Simulation summary

1. monoclinic Nb<sub>2</sub>ReWSe<sub>8</sub> [Cm]: r2SCAN+D3(BJ) ΔE<sub>mix</sub> vs. Pm NbReSe<sub>4</sub> and Pm NbWSe<sub>4</sub> -4.312 meV atom⁻¹